HSE06 on r2SCAN+rVV10 geometries gives Pca2_1 ZrO2:Ca with 3.12% Ca on the cation sublattice and 1.56% compensating plus 3.12% uncompensated V_O on the O sublattice (stress-free, one quasi-random Zr31CaO61 cell, lowest unconstrained path found for polarization reversal in 32 formula units) (remark: not checked against measurements; may be too high; a path that begins at a vacancy wasn't tried) a switching barrier of 28.5 meV per formula unit.
LDA gives Hf0.5Zr0.5O2 in space group Pca2₁ (No. 29) ((011) film at -1% biaxial strain, one quasi-random Hf16Zr16O64 cell, uniform polarization reversal through the tetragonal structure) (remark: not checked against measurements) a switching barrier of 56.1 meV per formula unit and a spontaneous polarization (half the charge switched along c) of 58.5 μC/cm².
HSE06 on r2SCAN+rVV10 geometries gives Ge-doped polar orthorhombic Hf0.25Zr0.75O2 (Pca2₁) with Ge on 3.12% of cation sites (stress-free, one quasi-random Zr24Hf7GeO64 cell, uniform polarization reversal with the polar and spacer layers swapping roles) (remark: not checked against measurements; may be too low, as this method's own top may lie elsewhere; another path to the same state is lower) a switching barrier of 32.4 meV per formula unit.
LDA gives Be-substituted wurtzite ZnO (8.33% cation-site substitution) ((0001) film at +2% biaxial strain, one quasi-random Zn44Be4O48 cell, uniform polarization reversal through the layered hexagonal structure) (remark: not checked against measurements) a switching barrier of 179.3 meV per formula unit, an energy of the reversed state relative to the start, with the dopants left in place of 0.0 meV per formula unit and a spontaneous polarization (half the charge switched along c) of 82.1 μC/cm².
GGA-PBEsol predicts that ZrO2:(Ca,Ta) in the polar Pca2₁ phase, on 6.25% and 12.5% of cation sites respectively (stress-free, one quasi-random Zr26Ta4Ca2O64 cell, lowest unconstrained path found for polarization reversal in 32 formula units) (remark: not checked against measurements) has a switching barrier of 24.2 meV per formula unit.
HSE06 on r2SCAN+rVV10 geometries predicts that HfO2:(Si,Ti) in the polar Pca2₁ phase, on 3.12% and 3.12% of cation sites respectively (stress-free, one quasi-random Hf30SiTiO64 cell, uniform polarization reversal with oxygen crossing the cation planes, through Pbcm) (remark: not checked against measurements) has a switching barrier of 204.0 meV per formula unit.
LDA predicts that polar orthorhombic (Pca21) ZrO2 with Ba on 6.25% of the cation sites and W on 6.25% of the cation sites (stress-free, one quasi-random Zr28Ba2W2O64 cell, uniform polarization reversal through the tetragonal structure) (remark: not checked against measurements; probably an upper bound; the tetragonal structure is distorted) has a switching barrier of 10.7 meV per formula unit.
r2SCAN+rVV10 gives Hf0.5Zr0.5O2:(Al,Ta) in the polar Pca2₁ phase, on 6.25% and 6.25% of cation sites respectively ((001) film at -2% biaxial strain, one quasi-random Hf14Zr14Al2Ta2O64 cell, uniform polarization reversal with the polar and spacer layers swapping roles) (remark: not checked against measurements) a switching barrier of 70.9 meV per formula unit, an energy of the reversed state relative to the start, with the dopants left in place of 9.7 meV per formula unit and a spontaneous polarization (half the charge switched along c) of 56.9 μC/cm².
LDA predicts that polar o-ZrO2 with 3.12% of the cations replaced by Be and 1.56% of the O sites left vacant as compensation ((001) film at 0% biaxial strain, one quasi-random Zr31BeO63 cell, uniform polarization reversal with the polar and spacer layers swapping roles) (remark: not checked against measurements) has a switching barrier of 21.5 meV per formula unit, an energy of the reversed state relative to the start, with the dopants left in place of -5.1 meV per formula unit and a spontaneous polarization (half the charge switched along c) of 48.2 μC/cm².
r²SCAN predicts that polar o-ZrO2 with 6.25% of the cations replaced by Er and 1.56% of the O sites left vacant as compensation ((001) film at -2% biaxial strain, one quasi-random Zr30Er2O63 cell, uniform polarization reversal with the polar and spacer layers swapping roles) (remark: not checked against measurements) has a switching barrier of 36.9 meV per formula unit, an energy of the reversed state relative to the start, with the dopants left in place of 20.6 meV per formula unit and a spontaneous polarization (half the charge switched along c) of 52.2 μC/cm².
GGA-PBEsol predicts that polar o-Hf0.75Zr0.25O2 with 12.5% of the cations replaced by Gd and 3.12% of the O sites left vacant as compensation (stress-free, one quasi-random Hf21Zr7Gd4O62 cell, uniform polarization reversal with oxygen crossing the cation planes, through Pbcm) (remark: not checked against measurements) has a switching barrier of 168.3 meV per formula unit, an energy of the reversed state relative to the start, with the dopants left in place of 23.0 meV per formula unit and a spontaneous polarization (half the charge switched along c) of 69.5 μC/cm².
r²SCAN gives Hf0.5Zr0.5O2 in the polar orthorhombic (Pca2₁) phase with anion-site N (3.12%) and compensating vacancies on 1.56% of the O sites ((111) film at +2% biaxial strain, one quasi-random Hf16Zr16O61N2 cell, uniform polarization reversal through the tetragonal structure) (remark: not checked against measurements) a switching barrier of 35.8 meV per formula unit, an energy of the reversed state relative to the start, with the dopants left in place of -4.8 meV per formula unit and a spontaneous polarization (half the charge switched along c) of 42.2 μC/cm².